Simulation summary

formula & symmetry & system & method & result \\
\hline
Bi2S3 & R-3m & -1.5% biaxial strain in the (0001) plane & optB88-vdW & energy relative to the unstrained cell 3.640 meV/atom; mean in-plane stress, positive in tension -1.466 GPa \\
BaSnHfTiO6 & F-43m & - & RPBE & formation energy -2.55 eV/atom \\
Cu2In2S3Se & C2 & - & PET-OMAD-S+D3(BJ) (machine-learned potential) & volume 20.9 Å³/atom \\
CdI2 & - & two-dimensional (2D) nanosheet, +3% biaxial strain in its plane & DFT (LDA) & lowest optical phonon at the zone centre (negative if imaginary) 53.55 cm⁻¹ \\